{"compound": "wurtzite AlN", "space_group": "P63mc", "system": "vacancy of Al next to interstitial H, charge -1, spin 1/2, about Cs symmetry, nucleus: N with 3 Al at 1.87 Å, with the most spin", "method": "r2SCAN on HSE06 geometries", "remark": "in a test radical the isotropic part was over 25% off the all-electron value", "isotropic part of the nitrogen-14 hyperfine tensor [MHz]": 45.4, "dipolar hyperfine coupling T of ¹⁴N (A∥ = A_iso + 2T) [MHz]": 33.2}
{"compound": "gallium nitride (GaN)", "system": "substitutional Cu on the Ga site, charge -1, spin 1/2, about Cs symmetry, nucleus: N with 3 Ga at 1.90 to 1.92 Å and 1 Cu at 2.04 Å, 2.04 Å from the atom with the most spin, mean of 2 alike", "method": "HSE", "isotropic part of the nitrogen-14 hyperfine tensor [MHz]": 4.05, "dipolar hyperfine coupling T of ¹⁴N (A∥ = A_iso + 2T) [MHz]": 2.03, "¹⁴N quadrupole coupling constant e²qQ/h [MHz]": -1.10, "EFG asymmetry parameter η": 0.38, "net unpaired spin inside the atomic Voronoi polyhedron [electrons]": 0.033, "s-orbital spin population in the atom's PAW sphere [electrons]": 0.002}